First-principles data

r2SCAN+rVV10 run on GaAlN2 (R3m), (11-20) surface, 9.4 Å film (remark: doubtful: it includes the strain energy of another functional's geometry) finished: surface formation energy = 2.48 J/m^2
PBE run on (111) HfRh3 surface (Pm-3m), 4.5 Å thick film finished: surface formation energy = 2.09 J/m^2
LDA run on (001) TaW6 surface (C2/m), 21.1 Å thick film (remark: doubtful: it includes the strain energy of another functional's geometry) finished: surface formation energy = 4.19 J/m^2
SevenNet-l3i5+D3(BJ) (machine-learned potential) run on HfZrO4 (P21), (100) surface, 10.1 Å film finished: surface formation energy = 1.86 J/m^2
PBEsol run on (010) AlNbO4 surface (Pbcn), 5.6 Å thick film finished: surface formation energy = 0.81 J/m^2
PBE run on (110) rutile IrO2 surface, 9.5 Å thick film finished: surface formation energy = 1.62 J/m^2
PBE+D3 run on (0001) InGaO3 surface (R-3), 4.7 Å thick film (remark: doubtful: it includes the strain energy of another functional's geometry) finished: surface formation energy = 1.39 J/m^2
rVV10 run on (001) B1 HfC surface, 9.3 Å thick film (remark: doubtful: it includes the strain energy of another functional's geometry) finished: surface formation energy = 1.98 J/m^2 [experimental value: HfC (phase not stated): mean surface energy = 1.825 J/m² (1773 K, multiphase equilibrium)]
optB88-vdW run on TiPtSi2 (Pmn21), (100) surface, 4.0 Å film (remark: doubtful: it includes the strain energy of another functional's geometry) finished: surface formation energy = 1.23 J/m^2
PBE run on (001) rock-salt ZrN surface, 15.9 Å thick film (remark: doubtful: it includes the strain energy of another functional's geometry) finished: surface formation energy = 1.33 J/m^2
PET-OMat-S (machine-learned potential) run on (100) MnP-type NiSi surface, 10.4 Å thick film finished: surface formation energy = 1.97 J/m^2
PBEsol run on (10-10) hexagonal close-packed Ir surface, 9.4 Å thick film finished: surface formation energy = 2.63 J/m^2